r2SCAN ΔSCF on r2SCAN+rVV10 geometries run on hydroxylated (1̄11) surface of monoclinic HfO₂ with 2.3 terminal and 2.3 bridging OH groups per nm², O atom (in C5CrO5; bonded to C, and to Hf of the surface; one of 2 alike) of the adsorbed product of the step Cr(CO)6 → Cr(CO)5* + CO, at a coverage of 0.76/nm² (remark: not checked against measurements; the product may have lower forms) finished: O 1s CLS in the initial-state approximation, relative to O bonded to C in isolated Cr(CO)₆ molecules = -0.15 eV
r2SCAN ΔSCF on r2SCAN+rVV10 geometries run on OH- and H-passivated Si(100)-2×1 (one of each per dimer, OH lining one side of the row and H the other), O atom (in a molecule with no bond to the surface; bonded to C; accepting an H bond from O) of intact adsorbed CF3COOH, at a coverage of 0.85/nm² (remark: not checked against measurements; the surface is metastable, as it has a lower form; at best metastable, as a reacted form is lower) finished: O 1s CLS in the initial-state approximation, relative to O bonded to C in isolated CF₃COOH molecules = -0.31 eV
r2SCAN ΔSCF on r2SCAN+rVV10 geometries run on hydroxylated (0001) surface of hexagonal La₂O₃ with 10.0 OH groups per nm², O atom (bonded to C, and to 2 La of the surface) of intact adsorbed acetic acid, at a coverage of 0.83/nm² (remark: not checked against measurements; one of several forms of this termination; the surface is metastable, as it has a lower form; at best metastable, as a reacted form is lower; a bond of the surface opens) finished: O 1s CLS in the initial-state approximation, relative to O bonded to C in isolated AcOH molecules = -1.96 eV
r2SCAN ΔSCF on r2SCAN+rVV10 geometries run on fluorinated ZnO(101̄0) surface of wurtzite, 11.9 F per nm², O atom (bonded to H and C; donating an H bond to O) of intact adsorbed hexafluoroacetylacetone (enol), at a coverage of 0.75/nm² (remark: its lab check passed, but had no case like this; the surface is metastable, as it has a lower form; at best metastable, as a reacted form is lower; a bond of the surface opens) finished: initial-state contribution to the O 1s core-level shift relative to the substrate peak = 2.00 eV